tetragonal HfSiO4 (I41/amd), (Al_Si–P_Si) defect complex, charge -1, spin 1/2, about C1 symmetry, nucleus: O with 1 P at 1.69 Å and 2 Hf at 2.11 to 2.17 Å, 1.69 Å from the atom with the most spin by DD-PBE0 on HSE06 geometries (remark: this charge is never the stable one) => ¹⁷O Fermi contact term -153 MHz, uniaxial hyperfine constant b of the oxygen-17 nucleus (A∥ = a + 2b) -27.6 MHz, nuclear quadrupole coupling constant of ¹⁷O -4.14 MHz, Voronoi atomic spin population ρ 0.173 electrons
bare (111)-oriented aluminum surface, ordered monolayer of the phosphonic acid C12H27O3P (R-PO(OH)2 → RPO3H* + ½ H2, R = dodecyl), 4.84 molecules per square nanometre, with 1 in the computational cell by BEEF-vdW on rev-vdW-DF2 geometries (remark: this kind of calculation missed its lab check; such changes were mostly too negative; a thicker slab binds a little more weakly) => WF shift vs. uncoated substrate -2.04 eV
bare TiN(100), surface Ti atom (bonded to 5 N, and to Si of the adsorbate; level with the adsorbate-free surface's top heavy atom) beside the adsorbed product of the step SiH4 → SiH3* + H*, coverage 0.86 per nm² by PBEsol ΔSCF on r²SCAN+rVV10 geometries (remark: its lab check passed, but had no case like this; the program warned about the relaxation's electronic state; the product may have lower forms) => titanium 2p3/2 core-electron binding energy shift (ΔCEBE) from the same level in the substrate 0.05 eV
monoclinic Ga2O3, (Ge_Ga–Ti_Ga) defect complex, charge +1, spin 1/2, on the Ga site with 4 O at a mean 1.84 Å and the Ga site with 6 O at a mean 2.00 Å, about C1 symmetry, nucleus: Ti with 6 O at 1.96 to 2.13 Å, part of the defect and with the most spin by PBEsol on HSE06 geometries (remark: transition-metal guests' couplings missed their lab check; much of the isotropic part may be the PAW potential's error; the orbital term is left out, and may be large) => ⁴⁷Ti isotropic hyperfine coupling constant 23.9 MHz
α-cristobalite SiO2(101) surface with 4.9 single silanol groups/nm², reaction O-SiH(NMe2)2* + tBuOH → O-SiH(NMe2)(OtBu)* + HNMe2 (co-reactant's ligand exchange; following O-H* + SiH(NMe2)3 → O-SiH(NMe2)2* + HNMe2; the grafted Si is bonded to one O of the surface), in-plane supercell area of 1.63 nm² by HSE06-D3(BJ)//r²SCAN+rVV10 with a ωB97M-V cluster correction (remark: not checked against measurements) => E(pre-reaction complex) − E(surface) − E(gas-phase reactant) -0.88 eV, overall reaction energy ΔE (isolated reactants → isolated products) -0.43 eV, energy change on going from infinitely separated reactants to surface-bound products, before any desorb -0.82 eV, energy required to desorb the gaseous product 0.39 eV
bond scission of adsorbed CCHCHCHCO that gives CCHCHCHC* and O* on rhodium (100) by RPBE//rev-vdW-DF2 (remark: not checked against measurements) => ΔE_rxn (species adsorbed separately) 0.01 eV
bare WC(0001), ending in W, ordered monolayer of the carboxylic acid C9H18O2 (R-COOH → RCOO* + ½ H2, R = octyl), 3.9 molecules per square nanometre, with 2 in the computational cell by r²SCAN+rVV10 on rev-vdW-DF2 geometries (remark: not checked against measurements) => bare-surface work function Φ_0 5.15 eV
octafluorocyclobutane adsorbed on Ge(100)-(2×1), with one H on each dimer atom, coverage 0.78 per nm², intact by RPBE-D3//r²SCAN+rVV10 (remark: not checked against measurements) => adsorption energy (negative if bound) -0.16 eV
the reaction Si2H6* → 2 SiH3* on Ir(111) precovered with 3.1 acac per nm², 1.61 nm² cell, acac: acetylacetonate by harmonic transition-state theory on rev-vdW-DF2 (remark: this method missed its lab check on clean surfaces' barriers; the layer has a lower arrangement that the search missed; the layer rearranges into a higher form than its reference, and a lower one may exist; the search may have missed a lower arrangement of the layer; the path may rise further; any barrier to entering the layer is left out; only an estimate, as no saddle converged) => log10(reaction probability per collision from the gas) at 300 °C, site blocking by the layer ignored -6.3
amorphous Ga-Zn oxide (Ga:Zn = 2:1), O atom (bonded to 3 Ga; 2.65 Å from the defect) at an O vacancy holding one H (charge +1; as H on metal; the missing O was bonded to 2 Ga and 1 Zn; nearest metals Zn at 1.9 Å, Ga at 2.0 Å, Ga at 2.5 Å, Ga at 3.1 Å and Ga at 3.2 Å) by LAK on r²SCAN geometries (remark: such values missed their lab check; a learned potential made the glass) => ¹⁷O quadrupolar coupling constant C_Q 6.31 MHz
orthorhombic hafnium oxide HfO2 (Pca21), Fe_i, best-case growth conditions for incorporation, μ_Fe = 0 eV with the elemental standard state as zero by r²SCAN with HSE06 band edges (remark: a lower state may be missing; not checked against measurements) => formation energy (charge -2, Fermi level at VBM) 14.85 eV, defect formation energy at mid-gap 3.65 eV
O vacancy near where Al2O3 meets the cation-terminated (001) face of In0.5Ga0.5As, 2.0 Å into the amorphous Al2O3 from interface 1, the upper cation-terminated (001) face of In0.5Ga0.5As against Al2O3, total charge 0, reaction: the O vacancy + H2 → 2 H on its cations by HISS + transition-state theory with a kT/h prefactor (remark: one path at one site in one model; not checked against measurements) => order of magnitude, log10(k/s⁻¹), of the forward rate with zero-point vibrational energy correction at 125 °C 3.7, order of magnitude, log10(k/s⁻¹), of the forward rate with zero-point vibrational energy correction at 400 °C 7.7, log10 k_r (s⁻¹, ZPE-corrected, T = 125 °C) -12.9, log10 k_r (s⁻¹, ZPE-corrected, T = 400 °C) -2.1
reaction Al(acac)I2* → Al(acac)I* + I* on Al/Cu-terminated η2-CuAl(001) (axes b < c < a), acac: acetylacetonate by RPBE//rev-vdW-DF2 (remark: this method puts whole depositions too far uphill) => ΔE_rxn (species adsorbed separately) -0.78 eV
Ga-Zn-O in the amorphous phase (Ga:Zn at. ratio 1:2), O atom (bonded to 1 Ga and 3 Zn; 3.69 Å from the defect) at an O vacancy holding one H (charge +1; as H on metal; the missing O was bonded to 1 Ga and 2 Zn; nearest metals Ga at 1.7 Å, Zn at 1.9 Å, Zn at 3.3 Å, Zn at 3.3 Å and Ga at 3.3 Å) by LAK on r²SCAN geometries (remark: such values missed their lab check; a learned potential made the glass) => ¹⁷O quadrupolar coupling constant C_Q 2.13 MHz
hydroxylated α-Al2O3(0001), with 15.3 bridging OH per nm², reaction O-H* + O-Al(OiPr)2* → (O)2Al(OiPr)* + iPrOH (later ligand exchange; following O-H* + Al(OiPr)3 → O-Al(OiPr)2* + iPrOH; the grafted Al is bonded to one O and two OH of the surface), in-plane supercell area of 1.37 nm² by rev-vdW-DF2//r²SCAN+rVV10 (remark: not checked against measurements) => energy of the separated products relative to the initial state 0.68 eV, reaction energy at the most stable site found, to the separated products 0.62 eV, E_adsorbed products − E_reactants, before desorption -0.16 eV, energy required to desorb the gaseous product 0.84 eV
reaction Ru(acac)2(CO)2* → Ru(acac)(CO)2* + acac* on Ru(10-15) precovered with 1.2 acac per nm², 1.69 nm² cell, acac: acetylacetonate by harmonic transition-state theory on rev-vdW-DF2 (remark: this method missed its lab check on clean surfaces' barriers; DFT didn't follow the whole path; may be too fast, as any rise to the separated fragments isn't counted) => log10 of the forward rate coefficient in s⁻¹ at 200 °C 7.0, log10 of the forward rate coefficient in s⁻¹ at 300 °C 8.3, log10 of the forward rate coefficient in s⁻¹ at 400 °C 9.2, log10(reaction probability per collision from the gas) at 300 °C, site blocking by the layer ignored 0.0